Computed values

1. Ga2FeV3 (Cmmm, No. 65): DFT (r2SCAN) electric field gradient V_zz at Fe -7.14 ×10²¹ V/m², asymmetry parameter of the electric field gradient at Fe 0.28
2. K3V5O14 (P31m): DFT (r2SCAN) Bader volume averaged over K sites 19.9 Å³, Bader volume averaged over V sites 7.3 Å³, Bader volume averaged over O sites 16.4 Å³
3. PtRhAc4Br2 (P2/m, No. 10): r2SCAN+rVV10 unscreened Drude plasma energy 2.71 eV, minimum Drude plasma frequency over polarization directions 0.96 eV, lowest plasmon frequency 11.72 eV, solar absorptance of an opaque sample 56 %, daylight transmittance of a 10 nm film 52 %, hyperbolic spectral bandwidth Δ(ħω) 0.00 eV
4. BiInPt2Hf2 (I-42d, No. 122): DFT (r2SCAN) atomic volume 22 Å^3/atom
5. Hf4C2SbTe (P-6m2, No. 187): DFT (r2SCAN) avg. Bader charge (Hf) 1.72 e, avg. Bader charge (C) -2.28 e, avg. Bader charge (Sb) -1.15 e, avg. Bader charge (Te) -1.17 e
6. Ga2Zn5Ag5 (C2/m, No. 12): DFT (r2SCAN) free-carrier plasma frequency 7.02 eV, √⟨v_F²⟩ 11.2 ×10⁵ m/s, ρλ 11.8 ×10⁻¹⁶ Ω m², minimum plasma frequency 6.14 eV, Drude plasma energy (maximum over directions) 7.80 eV, resistivity × MFP along the best axis 9.86 ×10⁻¹⁶ Ω m²
7. Pd3In2Sb (Cmcm): DFT (r2SCAN) ε″ (interband, 3 eV) 9.4, ε″ (interband, 5 eV) 6.1
8. MnCo2 (Cmmm): DFT (r2SCAN) real dielectric function ε_1(633 nm) -3.1, ε″(633 nm) 23
9. Sr2PdAu3Bi4 (P-4m2): r2SCAN+rVV10 ⟨ε_2^inter⟩ (800–2500 nm) 30
10. Zr4CBi2N (P-3m1, No. 164): DFT (r2SCAN) formation enthalpy -0.9 eV/atom
11. AgCuSrAs2 (P4/nmm, No. 129): DFT (r2SCAN) position of the reflectivity dip 620 nm, dip reflectivity R_dip 24 %
12. ZnCu2La (R3m, No. 160): DFT (r2SCAN) unscreened Drude plasma energy 5.01 eV, minimum Drude plasma frequency over polarization directions 3.72 eV, lowest plasmon frequency 11.62 eV, plasmonic figure of merit −ε′/ε″ at 633 nm 0.82, solar absorptance of an opaque sample 34 %, daylight transmittance of a 10 nm film 35 %
13. Ac3LaNa4Te8 (R-3m, No. 166): r2SCAN+rVV10 occupation n_5s per Te atom 1.7, DOS-weighted average of E − E_VBM over occupied Te 5s states -9.67 eV, occupation n_5p per Te atom 4.7, DOS-weighted average of E − E_VBM over occupied Te 5p states -1.29 eV
14. Nb3SIBr6 (P3m1, No. 156): r2SCAN+rVV10 atomic volume 26 Å^3/atom
15. AlAuCa (P4/nmm, No. 129): DFT (r2SCAN) worst-axis ρ_0λ 42.0 ×10⁻¹⁶ Ω m²
16. BiIn4Te2 (I41/amd, No. 141): r2SCAN+rVV10 small-sphere absorption in water over the 400–700 nm range 14 μm²/μm³, small-sphere absorption in water over the 700–1350 nm range 6.0 μm²/μm³
17. Sm2PmTl3S6 (C2/m, No. 12): r2SCAN+rVV10 shifted to the HSE06 gap (remark: 4f levels left out) computed excess of the optical onset over the energy gap 0.83 eV, lowest photon energy with direct absorption coefficient α_dir ≥ 10 μm⁻¹ 3.76 eV, direct absorption coefficient at 589 nm 0.00 per μm, maximum theoretical PV efficiency for a 0.5-micrometer-thick absorber (direct absorption only) 3.1 %
18. Rb3NaBr4 (Cmmm): r2SCAN+rVV10 shifted to the HSE06 gap n(0) 1.62, ε_inf 2.63, optical constant n at 589 nm 1.65, zero-frequency electronic birefringence Δn(0) 0.001, birefringence value (Δn) at λ = 589 nm 0.002, Abbe coefficient 37
19. Mo5Nb3 (Imm2, No. 44): DFT (r2SCAN) real dielectric function ε_1(633 nm) -3.4, ε″(633 nm) 29
20. ThNa2P2 (P-3m1, No. 164): DFT (r2SCAN) splitting of the top two valence bands 0.00 eV
21. Ga2Pt4La3 (C2/m, No. 12): DFT (r2SCAN) La 5d partial density of states at the Fermi level per eV per La atom 0.95, La 4f partial density of states at the Fermi level per eV per La atom 0.11, Pt 5d partial density of states at the Fermi level per eV per Pt atom 0.26, Ga 4s partial density of states at the Fermi level per eV per Ga atom 0.056, Ga 4p partial density of states at the Fermi level per eV per Ga atom 0.89
22. Sn2MnBr6 (C2/m, No. 12): r2SCAN+U+rVV10 shifted to the HSE06 gap principal refractive index at 589 nm (axis inclined 33° to c) 2.34, refractive index along the b axis at 589 nm 2.41, refractive index at 589 nm in a direction 31° from the a axis 2.42
23. Zn9Ni2Ca (I41/amd, No. 141): DFT (r2SCAN) nearest-neighbour Ni–Zn distance 2.48 Å, nearest-neighbour Ca–Zn distance 3.23 Å
24. Zr3Y4O12 (P-1, No. 2): DFT (r2SCAN) hole mass along an axis tilted 20° from [1−10] 7.2 m₀, effective mass of holes at 19° to the c-axis 11 m₀, hole mass along an axis tilted 16° from [110] 15 m₀
25. La2PS (P4/mmm): r2SCAN+rVV10 free-carrier plasma frequency 4.23 eV, √⟨v_F²⟩ 7.27 ×10⁵ m/s, ρλ 20.1 ×10⁻¹⁶ Ω m², minimum plasma frequency 4.17 eV, Drude plasma energy (maximum over directions) 4.37 eV, resistivity × MFP along the best axis 19.5 ×10⁻¹⁶ Ω m²
26. Cs6Au2H3Cl (C2/m): r2SCAN+rVV10 shifted to the HSE06 gap n(0) 2.11, ε_inf 4.47, optical constant n at 589 nm 2.72, zero-frequency electronic birefringence Δn(0) 0.327, birefringence value (Δn) at λ = 589 nm 1.247, lowest photon energy with direct absorption coefficient α_dir ≥ 1 μm⁻¹ 2.17 eV
27. CoMn3V4 (Pmmm, No. 47): DFT (r2SCAN) avg. Bader charge (V) 0.72 e, avg. Bader charge (Mn) -0.64 e, avg. Bader charge (Co) -0.97 e
28. NiCo6La12 (Im-3, No. 204): DFT (r2SCAN) D(E_F) 0.91 per eV per atom
29. Fe2Cs4S5 (P-1, No. 2): r2SCAN+rVV10 formation enthalpy -1.2 eV/atom
30. CoTiC (P-62m, No. 189): DFT (r2SCAN) free-carrier plasma frequency 2.14 eV, √⟨v_F²⟩ 2.48 ×10⁵ m/s, ρλ 28.9 ×10⁻¹⁶ Ω m², minimum plasma frequency 1.97 eV, Drude plasma energy (maximum over directions) 2.44 eV, resistivity × MFP along the best axis 24.7 ×10⁻¹⁶ Ω m²
31. RbFeCl3 (C2/c): r2SCAN+U shear modulus μ 4.2 GPa, Young's modulus 11.8 GPa, Poisson's ratio σ 0.39, crystal density 3.13 g/cc, bulk modulus B 17.5 GPa, elastic anisotropy index Aᵁ 11
32. Mn2Ba3O6 (I4/mmm, No. 139): r2SCAN+U bulk elastic modulus 104 GPa